1. ScZrBi(001) (space group P4/nmm, tetragonal), t$_{film}$ = 7.9 Å: SCAN+rVV10 (remark: doubtful: it includes the strain energy of another functional's geometry) specific surface energy 0.90 J m-2
2. Y$_6$Al$_2$C(111) (space group Fm$\bar{3}$m, cubic), t$_{film}$ = 22.1 Å: DFT (LDA) (remark: doubtful: it includes the strain energy of another functional's geometry) specific surface energy 1.21 J m-2
3. AuSbS2 (space group P-1), (010) surface, 11.6 Å film: hybrid DFT (HSE06) (remark: doubtful: it includes the strain energy of another functional's geometry) specific surface energy 0.34 J m-2
4. Sr$_5$SSe$_4$(100) (space group I4/mmm, tetragonal), t$_{film}$ = 8.7 Å: DFT-PBEsol specific surface energy 0.78 J m-2
5. B19′ NiTi(001), t$_{film}$ = 18.6 Å: DFT (LDA) (remark: doubtful: it includes the strain energy of another functional's geometry) specific surface energy 2.03 J m-2
6. TaCu$_5$(110) (space group P4/mmm, tetragonal), t$_{film}$ = 5.7 Å: EAM (force field) specific surface energy 1.66 J m-2
7. Ti6CoCu (space group I4/mmm), (100) surface, 8.4 Å film: r2SCAN+rVV10 specific surface energy 2.14 J m-2
8. MgYNi$_2$Si$_2$(11$\bar{2}$0) (space group P$\bar{3}$m1, trigonal), t$_{film}$ = 6.0 Å: MACE-MPA-0 (machine-learned potential) specific surface energy 1.41 J m-2
9. Sc$_3$Zn$_4$Si$_2$(10$\bar{1}$0) (space group P$\bar{6}$2m, hexagonal), t$_{film}$ = 11.1 Å: PET-OMat-S (machine-learned potential) specific surface energy 1.49 J m-2
10. InGa$_3$AlSb$_5$(010) (space group Cm, monoclinic), t$_{film}$ = 4.4 Å: PET-OMat-S (machine-learned potential) specific surface energy 0.37 J m-2
11. HfZrN(11$\bar{2}$0) (space group P3m1, trigonal), t$_{film}$ = 4.8 Å: r2SCAN+SOC (remark: doubtful: it includes the strain energy of another functional's geometry) specific surface energy 2.20 J m-2
12. BeCdHgTe$_3$(010) (space group Cm, monoclinic), t$_{film}$ = 10.9 Å: DFT (r2SCAN) specific surface energy 0.21 J m-2
13. ScTiGe4 (space group Amm2), (010) surface, 5.6 Å film: DFT (r2SCAN) (remark: doubtful: the cell's symmetry or starting geometry may have kept it from a lower structure) specific surface energy 1.63 J m-2
14. In5Cl3I2 (space group C2/m), (010) surface, 4.8 Å film: DFT (r2SCAN) specific surface energy 0.06 J m-2
15. ScCrO4 (space group I41/amd), (110) surface, 7.2 Å film: hybrid DFT (HSE06) (remark: doubtful: it includes the strain energy of another functional's geometry) specific surface energy 0.77 J m-2
16. Ti$_2$FeIn(110) (space group P4/mmm, tetragonal), t$_{film}$ = 6.1 Å: DFT (LDA) (remark: doubtful: it includes the strain energy of another functional's geometry) specific surface energy 1.85 J m-2
17. Ru$_2$CoCuAl$_2$(101) (space group P4/mmm, tetragonal), t$_{film}$ = 8.3 Å: DFT (LDA) (remark: doubtful: it includes the strain energy of another functional's geometry) specific surface energy 2.95 J m-2
18. IrRh$_2$CoAl$_4$(10$\bar{1}$0) (space group R$\bar{3}$m, rhombohedral), t$_{film}$ = 6.0 Å: r2SCAN+rVV10 (remark: doubtful: it includes the strain energy of another functional's geometry) specific surface energy 2.67 J m-2
19. rutile SnO$_2$(101) (space group P4$_2$/mnm, tetragonal), t$_{film}$ = 10.7 Å: r2SCAN+SOC (remark: doubtful: it includes the strain energy of another functional's geometry) specific surface energy 1.73 J m-2
20. Cs2NH5 (space group Cm), (010) surface, 6.6 Å film: PET-MAD-S 1.6+D3(BJ) (machine-learned potential) specific surface energy 0.22 J m-2
21. FePt$_4$(100) (space group I4/m, tetragonal), t$_{film}$ = 9.2 Å: PET-OMat-S (machine-learned potential) specific surface energy 2.46 J m-2
22. Hg$_5$Se$_2$Te$_3$(100) (space group I$\bar{4}$m2, tetragonal), t$_{film}$ = 9.0 Å: PET-MAD-S 1.6 (machine-learned potential) specific surface energy 0.18 J m-2
23. ZrIr$_2$Zn(110) (space group Fm$\bar{3}$m, cubic), t$_{film}$ = 6.6 Å: HSE12+SOC (remark: doubtful: it includes the strain energy of another functional's geometry) specific surface energy 2.39 J m-2
24. MgTi2Ga2 (space group P4/mbm), (100) surface, 3.5 Å film: SevenNet-0 (machine-learned potential) specific surface energy 1.59 J m-2